Simulation summary

DFT-r2SCAN run on V3Ru5 [Pbam, No. 55] finished: worst-axis ρ0λ = 25.4 ×10⁻¹⁶ Ω m²
DFT-r2SCAN run on Li3PO4 [Pnma] finished: formation energy per atom = -2.58 eV atom⁻¹ [measured: Li3PO4 (phase not stated): formation enthalpy -2095.8 kJ/mol (298.15 K)]
DFT-r2SCAN run on MgCo2Al9 [P6/mmm] finished: absorptive part of the interband relative permittivity at 0.5 eV = 24, absorptive part of the interband relative permittivity at 0.75 eV = 34, absorptive part of the interband relative permittivity at 1 eV = 36, absorptive part of the interband relative permittivity at 1.25 eV = 40, absorptive part of the interband relative permittivity at 1.5 eV = 23, absorptive part of the interband relative permittivity at 2 eV = 26
r2SCAN+U run on Zn2V3O8 [R-3m, No. 166] finished: density-of-states mass of conduction electrons = 11 m_e, electron effective density of states (Nc) at 300 K = 9.2e+20 cm^-3, energy difference from the first conduction band to the next with the same spin = 0.00 eV, hole effective mass = 4.0 m_e, density-of-states mass md* for holes = 11 m_e, effective density of states for holes at T = 300 K = 9.1e+20 cm^-3
DFT-HSE06 run on SrGd2Co2O7 [P2_1, No. 4] (remark: In HSE06's run a moment on Co fell from 1.56 to 0.14 μB. In many like cases that we examined, a state that kept its moment lay lower in HSE06, so this gap may be a higher state's, and far off) finished: calculated bandgap energy = 1.94 eV
DFT-r2SCAN run on LaCoNi2 [R-3m, No. 166] finished: unscreened intraband plasma energy = 3.60 eV, minimum unscreened ħω_p over polarizations = 2.73 eV, lowest volume plasmon energy Ep = 9.09 eV, −Re(ε)/Im(ε) at a wavelength of 633 nm = 0.06, solar-weighted absorptance of an optically thick sample = 41 %, daylight transmission at 10 nm thickness = 23 %
DFT-HSE06 run on Li4TlF7 [F-43m, No. 216] finished: calculated smallest valence-to-conduction band separation at the same k-point = 5.81 eV, calculated band gap including spin-orbit coupling = 5.79 eV, calculated Eg^dir (with SOC) = 5.79 eV
r2SCAN shifted to the HSE06 gap run on NaTbSiS4 [P2_1/m, No. 11] (remark: 4f levels left out) finished: photon energy hν at the 1 per micron onset of direct absorption = 3.92 eV, calculated blueshift of the absorption onset from the bandgap = 0.58 eV, photon energy hν at the 10 per micron onset of direct absorption = 4.47 eV, absorption coefficient at 589 nm from direct transitions = 0.00 per μm, ideal solar conversion efficiency of a 0.5 micron thick PV cell without phonon-assisted absorption = 0.3 %